FePd6Zn5 (space group C2/m) / HSE06 / magnetic moment: 0.31 μ_B/atom
Hf5Mn4Ru (space group P4/mmm), (110) surface, 6.7 Å film / r2SCAN / magnetic moment: 1.00 μ_B/atom
La2PtPd, (11-20) film, about 8 Å thick ({110} on the underlying cubic axes), with Gd for the outermost La / r2SCAN / magnetic moment: 1.86 μ_B/atom
Co3Ni (space group P63/mmc), (10-10) surface, 8.5 Å film / PBEsol / magnetic moment: 1.45 μ_B/atom
Ba₂IrCuO₆ (space group I4/m) / N12 (remark: doubtful) / magnetic moment: 0.34 μ_B/atom
Zr₂VSe₆ (space group R3̄), atomically thin sheet, 2 layers / rVV10 / magnetic moment: 0.12 μ_B/atom
CoNi₅Cu₄ (space group P4/mmm) / r2SCAN / magnetic moment: 0.42 μ_B/atom
Pt₄NiAg (space group P4/mmm), (110) facet, 7.8 Å film / LDA / magnetic moment: 0.18 μ_B/atom
CsVSe₂ (space group C2/c), (001) facet, 10.6 Å film / r²SCAN+rVV10 / magnetic moment: 0.50 μ_B/atom
Pd₃Pt₃CoAl₂ (space group Cm) / r2SCAN / magnetic moment: 0.27 μ_B/atom
Ti₃In₂ (space group R3̄m), (101̄1) facet, 11.7 Å film / r2SCAN (remark: doubtful) / magnetic moment: 0.53 μ_B/atom
FeCoNi₂ (space group P3̄m1) / HSE06 (remark: doubtful: the run may have ended in a false, metastable or unconverged electronic or spin state) / magnetic moment: 1.64 μ_B/atom
V₄Ru₈GaSi₃ (space group Pmmm) / HLE17 / magnetic moment: 0.27 μ_B/atom
MnSn₄Te₄Se (space group I4) / HSE06 / magnetic moment: 0.50 μ_B/atom
Na3Li3Zn2NiO6 (space group P31m) / r²SCAN+rVV10 / magnetic moment: 0.13 μ_B/atom
ZrNb₂CrC₄ (space group R3m), (112̄0) facet, 4.7 Å film / PBEsol / magnetic moment: 0.04 μ_B/atom
CoPd (space group P6̄m2) / r²SCAN+rVV10 / magnetic moment: 1.13 μ_B/atom [experimental value: CoPd (phase not stated): saturation moment per atom 1.16 μB]
Ti₅V₃C₂N₂ (space group Cm), (010) facet, 10.2 Å film / SOGGA / magnetic moment: 0.15 μ_B/atom
PuBr₃ (space group Cmcm), atomically thin sheet, 1 layer / LDA+U / magnetic moment: 1.25 μ_B/atom
CrFeCoGa (space group F4̄3m), (110) facet, 6.0 Å film / vdW-DF (remark: doubtful) / magnetic moment: 0.33 μ_B/atom
Ta2VO6 (space group P-31m), (11-20) surface, 5.2 Å film / r2SCAN / magnetic moment: 0.33 μ_B/atom
Rb₂RuI₆ (space group Fm3̄m), (111) facet, 19.1 Å film / HISS / magnetic moment: 0.22 μ_B/atom
K₂IrO₄ (space group C2/m), (001) facet, 5.8 Å film / r2SCAN / magnetic moment: 0.14 μ_B/atom
HfTiAu₂ (space group C2/m) / PBEsol / magnetic moment: 0.26 μ_B/atom